DFT results

Crystal & Symmetry & Case & Theory & Result \\
\hline
ThCr2Si2-type Co2LaP2 & - & (101) facet, 7.1 Å film & PBEsol & surface energy γ 1.49 J m-2 \\
Sc2MgB6 & P6/mmm & - & r²SCAN & a 5.405 Å; lattice constant c 3.518 Å; mass density 3.341 g/cc; avg. NN distance rNN 2.029 Å; mean bond length at the Sc site for 12-fold coordination 2.515 Å \\
VHfS2Se2 & C2/m & nanosheet, 1 layer & r2SCAN+SOC & DOS within ~0.2 eV of EF 0.315 states/eV per atom; largest on-site spin moment 1.417 μB; largest magnitude of the atomic orbital moment μL 0.023 μB \\
ordered Cd0.8Zn0.2S & Imm2 & (010) facet, 10.2 Å film & HSEsol & E_vac − E_VBM 6.58 eV \\